crystal; symmetry; case; functional; remark; result
TiIr3; P63/mmc; -; r2SCAN+SOC; -; density of states within about 0.4 eV of the Fermi level 0.796 states/eV per atom
intermetallic Sr₃Pd₇Al₂; C2/m; -; HSE06; -; density of states within about 0.4 eV of the Fermi level 0.309 states/eV per atom
Ta10Ge7; P-31m; -; r2SCAN-L; -; density of states within about 0.4 eV of the Fermi level 0.459 states/eV per atom
scandium telluride (Sc₂Te); I4/mmm; neutral interstitial H, 30-site supercell; r2SCAN; -; density of states within about 0.4 eV of the Fermi level 0.827 states/eV per atom
HfZrN2; P-6m2; Ti substituting for Hf, 1 in 9; PBEsol; -; density of states within about 0.4 eV of the Fermi level 0.264 states/eV per atom
cobalt gold silicide (Co₂AuSi₄); R-3m; Si-site Ga (10-fold site), 1/16 substitution; r2SCAN; -; density of states within about 0.4 eV of the Fermi level 0.374 states/eV per atom
Sc2S; P63mc; N substituting for S, 1 in 8; r2SCAN+D3(BJ)-ATM; doubtful: the average over energy may be far from the value at the Fermi level itself, and can even change the other way; density of states within about 0.4 eV of the Fermi level 0.831 states/eV per atom
Zn4Ag3; I4/mmm; -; r2SCAN; -; density of states within about 0.4 eV of the Fermi level 0.221 states/eV per atom
Zr5NO2; C2/c; -; HSE06; -; density of states within about 0.4 eV of the Fermi level 0.331 states/eV per atom
tantalum germanide (TaGe₂); P3₂12; Ge-site Co, 1/18 substitution; HSE03; -; "density of states within about 0.4 eV of the Fermi level 0.255 states/eV per atom; spin polarisation near the Fermi level -1.91 %; net spin moment of the cell 1.876 μB; largest spin moment on one atom 1.931 μB"
CuAl2-type BFe₂; -; B-site Al, 1/8 substitution; r2SCAN; -; "density of states within about 0.4 eV of the Fermi level 0.473 states/eV per atom; spin polarisation near the Fermi level -48.45 %; largest spin moment on one atom 2.603 μB"
Ti3Rh2Au; P4/mmm; Mn substituting for Ti (next to 8 Rh and 4 Ti), 1 in 12; r2SCAN; -; "density of states within about 0.4 eV of the Fermi level 0.773 states/eV per atom; spin polarisation near the Fermi level 16.20 %; net spin moment of the cell 12.38 μB; largest spin moment on one atom 4.060 μB"
lanthanum rhodium germanide (La₂Rh₃Ge); R-3m; neutral missing Rh atom, 24-site supercell; r2SCAN+D3(BJ); -; density of states within about 0.4 eV of the Fermi level 0.541 states/eV per atom
Ti2Ru3Ga; P-3m1; neutral Ti-on-Ru antisite (next to 1 Ga, 6 Ru and 7 Ti), 36-atom cell; r2SCAN; -; density of states within about 0.4 eV of the Fermi level 0.490 states/eV per atom
HfIrPtNi; Pmmm; Fe substituting for Pt, 1 in 8; optPBE-vdW; -; "density of states within about 0.4 eV of the Fermi level 0.664 states/eV per atom; spin polarisation near the Fermi level -14.13 %; net spin moment of the cell 4.992 μB; largest spin moment on one atom 2.393 μB"
potassium hafnium tantalum oxide (K₂HfTaO₆); Fm-3m; K-site La, 1/8 substitution; HSE06; -; density of states within about 0.4 eV of the Fermi level 0.246 states/eV per atom
intermetallic MgZrPd; P31m; neutral missing Pd atom (9-fold site), 27-site supercell; HISS; doubtful: the average over energy may be far from the value at the Fermi level itself, and can even change the other way; density of states within about 0.4 eV of the Fermi level 0.609 states/eV per atom
intermetallic Ni₂AuSn₄; R-3m; -; r2SCAN+SOC; -; density of states within about 0.4 eV of the Fermi level 0.356 states/eV per atom
intermetallic Pt₂NiCu₅; Pbam; neutral Cu antisite on the Ni site, 32-site supercell; PBEsol; -; density of states within about 0.4 eV of the Fermi level 0.728 states/eV per atom
6H-BaFeO₃; P6₃/mmc; O-site S (site 2 of 2), 1/18 substitution; r2SCAN; -; "density of states within about 0.4 eV of the Fermi level 0.247 states/eV per atom; spin polarisation near the Fermi level -83.66 %; net spin moment of the cell 20 μB; largest spin moment on one atom 3.777 μB"
hafnium titanium vanadium nitride (HfTi₃VN₅); Cm; -; r2SCAN-L; -; density of states within about 0.4 eV of the Fermi level 0.426 states/eV per atom
copper tin antimonide (CuSnSb); P3m1; neutral missing Sn atom, 27-site supercell; r2SCAN; -; density of states within about 0.4 eV of the Fermi level 0.356 states/eV per atom
Ag2Pt2AlGa; Pm; -; HISS+SOC; -; density of states within about 0.4 eV of the Fermi level 0.193 states/eV per atom
lanthanum cobalt copper carbide (LaCo₃CuC); P6/mmm; C-site N, 1/6 substitution; PBEsol; -; density of states within about 0.4 eV of the Fermi level 0.833 states/eV per atom